DFT results

- CsTlCu2Br3Cl in P1, -2.4% biaxial strain in the (001) plane: DFT-r2SCAN (remark: doubtful: two programs disagree under PBEsol) smallest first-neighbour distance of chlorine 2.125 angstrom, longest Cl bond length in the first coordination shell 2.125 angstrom
- La4Se3SCl4 in Pm: DFT-r2SCAN smallest first-neighbour distance of chlorine 2.898 angstrom, longest Cl bond length in the first coordination shell 3.763 angstrom
- AlSCl in P3m1, +1.5% uniaxial strain along [1-100], other dimensions held: HSE06+D3 (remark: doubtful: the cell may not be fully relaxed) smallest first-neighbour distance of chlorine 2.076 angstrom, longest Cl bond length in the first coordination shell 2.076 angstrom